r²SCAN+rVV10 gives the band of the O-H stretch of weakly hydrogen-bonded OH bonded to Si (the lower in wavenumber of 2 such; one mode per cell) at the reacting site before the step Mg-O-H* + Hf(NMe2)4 → Mg-O-Hf(NMe2)3* + HNMe2 (earlier: MgCp2 binds at O-H and loses Cp as CpH, then H2O replaces the grafted group's Cp with OH, releasing CpH) on α-cristobalite SiO2(101) with 4.9 single silanols per nm² (1.6 nm² cell) (remark: such values missed their lab check in r2SCAN+rVV10; other bonds also changed, which the equation doesn't show) a harmonic normal-mode frequency of 3638 cm^-1 and a harmonic frequency ω of the deuterated analog (D for H) of 2651 cm^-1.